compound, space group, theory, remark, energy of mixing from CsPbBr3 and CsPbCl3 in the Pm-3m structure [meV/atom]
ordered CsPbBr2.5Cl0.5, I4/mmm, r²SCAN+D3(BJ), doubtful: it includes the strain energy of another functional's geometry, 1.322
Cs2Pb2BrCl5, I4/mmm, PBE+D3(BJ), doubtful: it includes the strain energy of another functional's geometry, 1.756